Calculated properties

r2SCAN gives WRu6Al5 in Cmmm a computed SOC-corrected band gap of 0.00 eV. r2SCAN gives MgZn2CrN4 in Pmn21 a ΔE_hull of 0.0 meV/atom, a cohesive energy (E_coh) of 3.89 eV atom⁻¹ and a density of 4.74 g cm⁻³. r2SCAN predicts that MgScAlO4 in R3m has an average electron effective mass of 2.60 mₑ. r2SCAN gives Zr4SnC2S in P-6m2 an imaginary part of the interband dielectric function at 3 eV of 12 and an imaginary part of the interband dielectric function at 5 eV of 9.9. r2SCAN gives Al2SeO6 in Pnnm a mh* (∥ c) of 1.1 mₑ, an effective hole mass parallel to a of 2.3 mₑ and a hole effective mass along b of 4.2 mₑ. r2SCAN gives Y3Sc2Ge3 in P63/mcm an yttrium electric field gradient (Vzz) of -3.98 ×10²¹ V/m², an EFG asymmetry parameter η at the Y site of 0.70, a scandium electric field gradient (Vzz) of -0.53 ×10²¹ V/m², an EFG asymmetry parameter η at the Sc site of 0.00, a size of the Sc NMR quadrupolar coupling CQ of 2.81 MHz and a maximum scandium nuclear quadrupole resonance (NQR) frequency of 0.602 MHz. r2SCAN gives Ir8Cu in I4/mmm a modulus of rigidity of 181 GPa, an E of 462 GPa, a Poisson ratio (ν) of 0.28, a density of 21.1 g cm⁻³, a B of 342 GPa and a universal anisotropic index of 0.12. r2SCAN gives LuAlO3 in R-3c a size of the Al NMR quadrupolar coupling CQ of 1.46 MHz, a maximum aluminum nuclear quadrupole resonance (NQR) frequency of 0.439 MHz, an oxygen electric field gradient (Vzz) of 2.41 ×10²¹ V/m², an EFG asymmetry parameter η at the O site of 0.74, a size of the O NMR quadrupolar coupling CQ of 1.49 MHz and a maximum oxygen nuclear quadrupole resonance (NQR) frequency of 0.413 MHz. r2SCAN gives La2Pd3Zn4Sn in P-4m2 a ΔEf of -0.6 eV atom⁻¹. r²SCAN+rVV10 predicts that Na4RaSb2 in R-3m has an electron effective mass for density of states calculations of 0.13 mₑ, a NC (300 K) of 1.2e+18 cm^-3, an energy separation between the two lowest conduction bands of 1.27 eV, a hole effective mass of 0.94 mₑ, a hole density-of-states effective mass of 2.7 mₑ and a hole effective density of states (Nv) at 300 K of 1.1e+20 cm^-3. r²SCAN with spin–orbit coupling gives Ba2ZnTeO6 in R-3m a spin-orbit-induced spin splitting in the valence band of 0.00 meV, a VB spin-splitting coefficient α of 0.00 eV Å, an energy separation of the spin-split conduction bands of 0.00 meV and a conduction band spin splitting parameter αc of 0.00 eV Å. r2SCAN gives Mg4Au in I4/m a CIE L* of 93, an a* (CIELAB colour) of -1, a b* (CIELAB color) of -1 and a CIELAB chroma C* of 2. r2SCAN predicts that LiMgPdSn-type MnCoNiAl has a g(EF) of 0.20 per eV per atom. HSE06 gives SrZnVF6 in P312 a computed smallest valence-to-conduction band separation at the same k-point of 2.92 eV. r²SCAN+rVV10 gives AuTeO4 in Cmmm a volume per atom of 14 Å3/atom. r²SCAN shifted to the HSE06 gap with spin–orbit coupling gives AuNpO5 in C2/m a long-wavelength index of refraction of 2.66, a high-frequency dielectric constant of 7.09, a real part of the complex refractive index at 589 nm of 3.23, a static electronic birefringence of 0.710, a birefringence Δn at 589 nm of 1.271 and a direct optical absorption onset E_onset at 1 μm⁻¹ of 2.01 eV.